## HfV2Mn3 (#123)
r²SCAN results
on-site magnetic moment m_Hf: -0.56 μB
on-site magnetic moment m_V: -2.08 μB

## LiAgPuO4 (Imma)
r²SCAN+U results
on-site magnetic moment m_Ag: -0.04 μB
on-site magnetic moment m_Pu: 1.86 μB

## La6CoRh2 (#14)
r²SCAN results
on-site magnetic moment m_Co: 0.09 μB

## YNi4Pt (Cmmm)
r²SCAN results
on-site magnetic moment m_Y: -0.07 μB
on-site magnetic moment m_Pt: 0.14 μB